{"formula": "amorphous HfO2 surface bearing 6.7 OH groups per nm²", "case": "tetrakis(dimethylamido)hafnium adsorbed on a full inhibitor layer of butanoic acid (bound by nPrCOOH + OH* → C4H7O2* + H2O; 5.0 per nm²), less one molecule per cell,, A = 1.19 nm² per cell", "xc": "transition-state theory on optB88-vdW//r²SCAN+rVV10", "remark": "not checked against measurements; one patch of a glass that a learned potential made; with estimated vibrations", "Arrhenius parameter E_a of molecular desorption at 250 °C [eV]": 1.03, "decadic logarithm of the molecular desorption rate constant in s⁻¹ at 150 °C": 6.8, "decadic logarithm of the molecular desorption rate constant in s⁻¹ at 250 °C": 9.2, "decadic logarithm of the molecular desorption rate constant in s⁻¹ at 350 °C": 10.8}
{"formula": "TiN(111) with θ(O) = 1 at the next N sites and θ(H) = 1/3 on top of the O", "case": "tetraisopropoxohafnium adsorbed, A = 1.62 nm² per cell", "xc": "transition-state theory on optB88-vdW//r²SCAN+rVV10", "remark": "not checked against measurements", "Arrhenius parameter E_a of molecular desorption at 250 °C [eV]": 3.00, "decadic logarithm of the molecular desorption rate constant in s⁻¹ at 150 °C": -13.2, "decadic logarithm of the molecular desorption rate constant in s⁻¹ at 250 °C": -6.4, "decadic logarithm of the molecular desorption rate constant in s⁻¹ at 350 °C": -1.8, "decadic logarithm of the molecular desorption rate constant in s⁻¹ at 450 °C": 1.6}
{"formula": "clean Ru(0001)", "case": "bis(ethylcyclopentadienyl)ruthenium adsorbed on a full inhibitor layer of benzenethiol (bound by PhSH → C6H5S* + ½ H2; 1.9 per nm²), less one molecule per cell,, A = 1.57 nm² per cell", "xc": "transition-state theory on r²SCAN+rVV10", "remark": "not checked against measurements; the inhibitors move aside, over an unknown barrier; with estimated vibrations", "Arrhenius parameter E_a of molecular desorption at 250 °C [eV]": 2.46, "lg(A/s⁻¹) for desorption of the undissociated molecule, T = 250 °C": 18.5, "decadic logarithm of the molecular desorption rate constant in s⁻¹ at 150 °C": -10.8, "decadic logarithm of the molecular desorption rate constant in s⁻¹ at 250 °C": -5.2, "decadic logarithm of the molecular desorption rate constant in s⁻¹ at 350 °C": -1.4}